Simulation summary

Q: What does r²SCAN+rVV10 give for tetragonal YAgS2 (space group P-42_1m)?
A: The maximum Brillouin figure of merit n⁷p²/(ρv) is 1057 10⁻⁹ m² s/kg, the pressure dependence of the mean index of refraction d⟨n⟩/dP is 11.98 10⁻³ per GPa, the stress-optical constant C_max is 31.21 per TPa and the largest longitudinal-mode acousto-optic figure of merit is 17.24 10⁻¹⁵ s³/kg.

Task: estimate the r²SCAN+rVV10 result for rhombohedral Rb4CdBr6 (space group R-3c).
Answer: maximum Brillouin figure of merit n⁷p²/(ρv) 166.4 10⁻⁹ m² s/kg, pressure dependence of the mean index of refraction d⟨n⟩/dP 30.05 10⁻³ per GPa, stress-optical constant C_max 3.9 per TPa and largest longitudinal-mode acousto-optic figure of merit 15.84 10⁻¹⁵ s³/kg

Task: estimate the r²SCAN+rVV10 result for Li4OsH6 (space group R-3c).
Answer: maximum Brillouin figure of merit n⁷p²/(ρv) 382.9 10⁻⁹ m² s/kg, pressure dependence of the mean index of refraction d⟨n⟩/dP 27.22 10⁻³ per GPa, stress-optical constant C_max 17.7 per TPa and largest longitudinal-mode acousto-optic figure of merit 16.71 10⁻¹⁵ s³/kg

Q: What does r²SCAN+rVV10 give for RbInSi2S6 (space group P32)?
A: The maximum Brillouin figure of merit n⁷p²/(ρv) is 872.5 10⁻⁹ m² s/kg, the pressure dependence of the mean index of refraction d⟨n⟩/dP is 32.21 10⁻³ per GPa, the stress-optical constant C_max is 18.7 per TPa and the largest longitudinal-mode acousto-optic figure of merit is 23.98 10⁻¹⁵ s³/kg.

Q: What does r²SCAN+rVV10 give for rosiaite (PbSb2O6)?
A: The maximum Brillouin figure of merit n⁷p²/(ρv) is 149 10⁻⁹ m² s/kg, the pressure dependence of the mean index of refraction d⟨n⟩/dP is 3.35 10⁻³ per GPa, the stress-optical constant C_max is 10.58 per TPa and the largest longitudinal-mode acousto-optic figure of merit is 4.64 10⁻¹⁵ s³/kg.

Q: What does r²SCAN+rVV10 give for CdSbO2Br (space group P21/m)?
A: The maximum Brillouin figure of merit n⁷p²/(ρv) is 442.9 10⁻⁹ m² s/kg, the pressure dependence of the mean index of refraction d⟨n⟩/dP is 11.08 10⁻³ per GPa and the largest longitudinal-mode acousto-optic figure of merit is 16.1 10⁻¹⁵ s³/kg.

Q: What does r²SCAN+rVV10 give for monoclinic Cs2LiLaI6 (space group P2_1/c)?
A: The maximum Brillouin figure of merit n⁷p²/(ρv) is 514 10⁻⁹ m² s/kg, the pressure dependence of the mean index of refraction d⟨n⟩/dP is 46.82 10⁻³ per GPa, the stress-optical constant C_max is 14.85 per TPa and the largest longitudinal-mode acousto-optic figure of merit is 58.48 10⁻¹⁵ s³/kg.

Q: What does r²SCAN+rVV10 give for tetragonal ZrOSe (space group P4/nmm)?
A: The maximum Brillouin figure of merit n⁷p²/(ρv) is 321 10⁻⁹ m² s/kg, the pressure dependence of the mean index of refraction d⟨n⟩/dP is -1.41 10⁻³ per GPa, the stress-optical constant C_max is 12.59 per TPa and the largest longitudinal-mode acousto-optic figure of merit is 8.66 10⁻¹⁵ s³/kg.